Simulation summary

| formula | symmetry | theory | B0 [GPa] | measured |
|---|---|---|---|---|
| hafnium aluminum carbide Hf4AlC3 | P63/mmc | r²SCAN | 178 | - |
| zincblende GaN | - | r²SCAN+rVV10 | 200 | GaN (wurtzite, P63mc): bulk modulus = 210 GPa (300 K, adiabatic, from the measured elastic constants) |
| hafnium gallium nitride Hf4GaN2 | P63/mmc | r²SCAN | 181 | - |
| cryolite-type Na3CuF6 | P21/c | r²SCAN+U | 55 | - |
| scandium titanium nitride ScTi2N3 | Immm | r²SCAN | 266 | - |
| PrCo2In intermetallic | Pmma | PBEsol | 90 | - |
| AgZn2Al intermetallic | R-3m | r²SCAN | 96 | - |
| copper palladium sulfide CuPdS2 | Pmna | r²SCAN | 95 | - |